First-principles data

crystal  space group  theory  remark  energy of mixing from YTiPd6 and YTiCu6 in the Pmm2 structure [meV/atom]
Pd$_4$Cu$_2$TiY  Pmm2  WC  doubtful: it includes the strain energy of another functional's geometry  -40.88